Calculated properties

Task: estimate the LDA result for Ga4AlN3Sb2 (R3m, rhombohedral) (remark: doubtful).
Answer: average DOS within approximately ±0.2 eV of the Fermi level 0.196 states/eV per atom

Task: estimate the HSE06 result for Ta4VN5 (P-6m2).
Answer: average DOS within approximately ±0.2 eV of the Fermi level 0.029 states/eV per atom

Q: What does MS1 give for AgCu2Al4 (I4/mmm, tetragonal) (with the lattice vectors of RhCu2Al4)?
A: The average DOS within approximately ±0.2 eV of the Fermi level is 0.271 states/eV per atom.

Task: estimate the LDA result for ScWO4 (Cmmm, orthorhombic).
Answer: average DOS within approximately ±0.2 eV of the Fermi level 0.387 states/eV per atom

Task: estimate the PBEsol result for Ti2AgCuAl2 (P-6m2, hexagonal).
Answer: average DOS within approximately ±0.2 eV of the Fermi level 0.954 states/eV per atom, Voigt–Reuss–Hill shear modulus 64.50 GPa, VRH Young's modulus 165.4 GPa, elastic tensor component C11 237.4 GPa, elastic tensor component C12 90.39 GPa and elastic tensor component C13 81.56 GPa

Task: estimate the LDA result for MoAgZn2 (P4/mmm, tetragonal).
Answer: average DOS within approximately ±0.2 eV of the Fermi level 0.318 states/eV per atom and mean carrier speed at the Fermi energy 7.443 10⁵ m/s

Q: What does r2SCAN give for ZrPS (P4/nmm, tetragonal)?
A: The average DOS within approximately ±0.2 eV of the Fermi level is 0.299 states/eV per atom, the free-carrier plasma energy averaged over all directions is 5.009 eV, the unscreened plasma energy in the basal plane is 6.003 eV, the Drude ħω_p (c-axis component) is 1.789 eV, the orientationally averaged ρλ figure of merit is 15.51 10⁻¹⁶ Ω m² and the in-plane ρ0 × λ (⊥ c) is 11.07 10⁻¹⁶ Ω m².

Task: estimate the r2SCAN+rVV10 result for NiCu2Sn4 (C2/m, monoclinic).
Answer: average DOS within approximately ±0.2 eV of the Fermi level 0.323 states/eV per atom